Calculated properties

## aminated monoclinic HfO2(001), with 3.8 bridging NH2 and 3.8 bridging OH per nm², recoil ejection of H from the surface, kick along the outward normal to the H atom, which has 1 H-N bond to the surface and is outermost, 1.06 nm² cell at 0 K
r²SCAN results
H–N bond length to the surface before the recoil: 1.02 angstrom
q_Bader of the kicked H (before the kick): 0.41 e
average Bader charge on the bonded N neighbours prior to recoil: -1.41 e